Calculated properties

compound  space group  system  theory  remark  result
tetragonal Ge3SnSe2Te2  P4mm, No. 99  +1.6% uniaxial strain along [110]  DFT-HSE06  -  mean transverse strain ε_trans -0.084 %
tetragonal Mg2Hg3Te5  I-4m2, No. 119  +1.6% biaxial strain in the (001) plane  SevenNet-0 (machine-learned potential)  -  elastic strain energy 1.772 meV atom⁻¹; mean in-plane stress (negative in compression) 0.482 GPa
rhombohedral Pb4CdS5  R-3m, No. 166  -  PET-MAD-S 1.6 (machine-learned potential)  -  formation energy -0.71 eV per atom
GaB3N2P2  -  2D sheet, +2% uniaxial strain in its plane, at right angles to a shortest lattice vector, other dimensions held  DFT-r2SCAN  doubtful  EA 3.42 eV
BaMg2Si2O7  C2/c  +1.5% biaxial strain in the (001) plane  DSH  -  computed minimum vertical band gap 8.731 eV
tetragonal TiRhCoTl  I-4m2, No. 119  -  HISS  -  net magnetization 0.00 μB per atom
rhombohedral Pb3SeO6  R-3, No. 148  on the lattice of Ba3SeO6  DFT-PBEsol  -  directionally averaged hole effective mass (harmonic mean) 0.929 mₑ
triclinic CuV2O6  P-1, No. 2  +1% uniaxial strain along [001]  HISS  -  net magnetization 0.11 μB per atom